Q: What does r2SCAN give for the (10-1) surface plane of α-copper pyrophosphate (space group C2/c) (O-terminated, with O (out of CuO), O (out of PO), P (out of PO), Cu (out of CuO) and O beneath, from the bulk band edges)?
A: The electron affinity is 6.47 eV.

Task: estimate the r2SCAN result for the (102) surface plane of Cu4ZnFeGe2S8 (space group Amm2) (ZnGeS2-terminated, with Cu2S2 beneath, from the bulk band edges).
Answer: electron affinity 4.43 eV

Q: What does r2SCAN give for the (100) surface of Ba2HfSnO6 (space group Fm-3m) (ending in Ba2O2 over HfSnO4, from the bulk band edges)?
A: The electron affinity is -0.79 eV.

Task: estimate the r2SCAN result for the (110) surface plane of Ta2Co2AlSb (space group I-42d) (Ta2Co2AlSb-terminated, with Ta2Co2AlSb beneath, from the bulk band edges).
Answer: electron affinity 3.65 eV

Task: estimate the r2SCAN result for the (10-2) surface of Ca4GaNbO8 (space group P21/c) (ending in Ca over O, from the bulk band edges).
Answer: electron affinity 0.03 eV

Q: What does HSE06 give for the (011) surface plane of monazite-type yttrium phosphate (O-terminated, with O and YP beneath, from the bulk band edges)?
A: The electron affinity is 0.94 eV.

Q: What does r2SCAN+rVV10 give for the (30-1) surface plane of ordered Mg0.5Cd0.5Te0.25Se0.75 (space group C2) (Mg2Cd2TeSe3-terminated, with Mg2Cd2TeSe3 beneath, from the bulk band edges)?
A: The electron affinity is 4.16 eV.

Q: What does r2SCAN+U give for the (010) surface of MgTi11O20 (space group Cm) (ending in 2 O over Ti2O2, Ti2O2, 2 O and MgTiO2, from the bulk band edges)?
A: The electron affinity is 3.77 eV.

Q: What does HSE06 give for the (110) surface of MgHgZn2Se4 (space group I-42m) (ending in Zn2Se2 over MgHgSe2, from the bulk band edges)?
A: The electron affinity is 4.40 eV.

Q: What does r2SCAN+rVV10 give for the (001) surface plane of RbAg3Te2 (space group C2/m) (Rb-terminated, with Te beneath, from the bulk band edges)?
A: The electron affinity is 2.10 eV.

Task: estimate the r2SCAN result for the (11-1) surface of GdB3O6 (space group C2/c) (ending in B (out of BO) over half a plane of O, B, O (out of BO) and O, from the bulk band edges).
Answer: electron affinity 2.76 eV

Q: What does r2SCAN+rVV10 give for the (110) surface plane of ordered MgSn0.5Si0.5As2 (space group I-4) (MgSiAs2-terminated, with As beneath, from the bulk band edges)?
A: The electron affinity is 3.90 eV.

Q: What does HSE06 give for the (110) surface of Cu2InO4 (space group I41/a) (ending in O over In, from the bulk band edges)?
A: The electron affinity is 5.56 eV.

Task: estimate the HSE06 result for the (100) surface plane of spinel zinc aluminum selenide (terminated by a half-occupied layer of Zn, with 2 Se beneath, from the bulk band edges).
Answer: electron affinity 3.94 eV

Task: estimate the HSE06 result for the (001) surface of Mg5Se4S (space group Immm) (ending in half a plane of MgSe over MgSe, from the bulk band edges).
Answer: electron affinity 2.93 eV

Task: estimate the HSE06 result for the (101) surface of BaCuV2O7 (space group Pnma) (ending in 2 O over Cu, V, 2 O and 2 O, from the bulk band edges).
Answer: electron affinity 5.24 eV

Q: What does r2SCAN give for the (010) surface of Sr2Nb2O7 (space group Cmc21) (ending in O over Sr, O and Nb, from the bulk band edges)?
A: The electron affinity is 3.64 eV.

Q: What does r2SCAN+rVV10 give for the (110) surface plane of downeyite (selenium dioxide) (terminated by a half-occupied layer of O, with a half-occupied layer of Se, a half-occupied layer of O, a half-occupied layer of Se, 2 O, a half-occupied layer of O and Se beneath, from the bulk band edges)?
A: The electron affinity is 4.46 eV.

Q: What does r2SCAN+rVV10 give for the (11-20) surface plane of silver dicyanamide (space group P3_121) (N-terminated, with 2 C, 2 N, N, 2 Ag (out of Ag3C2N4) and 2 C beneath, from the bulk band edges)?
A: The electron affinity is 3.33 eV.

Q: What does r2SCAN give for the (110) surface plane of Hf3SiO8 (space group P-43m) (HfSiO4-terminated, with 2 O beneath, from the bulk band edges)?
A: The electron affinity is 2.25 eV.

Q: What does r2SCAN+U+rVV10 give for the (10-1) surface plane of K2Co(CO3)2·4H2O (space group P2_1/c) (terminated by 2 H, with a half-occupied layer of O4H4, O and KC beneath, from the bulk band edges)?
A: The electron affinity is 1.38 eV.

Task: estimate the r2SCAN result for the (001) surface of Ba2NdRuO6 (space group C2/m) (ending in half a plane of Nd over O, from the bulk band edges) (remark: 4f levels left out).
Answer: electron affinity 1.36 eV

Q: What does r2SCAN give for the (10-12) surface plane of BaAg2S2 (space group P-3m1) (S-terminated, with Ag beneath, from the bulk band edges)?
A: The electron affinity is 3.30 eV.

Task: estimate the HSE06 result for the (010) surface plane of ordered PbZr0.5Ti0.5O3 (space group Cm) (terminated by a half-occupied layer of O, with Pb2ZrTiO2 beneath, from the bulk band edges).
Answer: electron affinity 2.86 eV

Q: What does r2SCAN give for the (011) surface of Al2SnS4 (space group Cccm) (ending in 2 S over Al, from the bulk band edges)?
A: The electron affinity is 4.12 eV.

Q: What does HSE06 give for the (0001) surface plane of CaFe2Sb2(PO4)6 (space group R-3) (Fe-terminated, with 3 O beneath, from the bulk band edges)?
A: The electron affinity is 4.88 eV.

Q: What does r2SCAN+rVV10 give for the (110) surface plane of cubic barium chloride (BaCl2-terminated, with BaCl2 beneath, from the bulk band edges)?
A: The electron affinity is 0.96 eV.

Q: What does r2SCAN give for the (001) surface of Li8Bi2PdO10 (space group C2/m) (ending in Li over O, from the bulk band edges)?
A: The electron affinity is 4.02 eV.

Q: What does r2SCAN give for the (10-10) surface of SrGe4O9 (space group P321) (ending in GeO (out of GeO2) over O (out of GeO2) and O, from the bulk band edges)?
A: The electron affinity is 4.26 eV.

Task: estimate the HSE06 result for the (311) surface plane of half-Heusler YAuSn (terminated by a half-occupied layer of Au, with Y beneath, from the bulk band edges).
Answer: electron affinity 2.87 eV

Q: What does HSE06 give for the (11-3) surface of Sr2La2Cr3MoO12 (space group C2/m) (ending in 4 O over O, from the bulk band edges)?
A: The electron affinity is 3.77 eV.

Q: What does HSE06 give for the (10-2) surface plane of BiAs3S6 (space group P2_1/m) (Bi-terminated, with S beneath, from the bulk band edges)?
A: The electron affinity is 4.17 eV.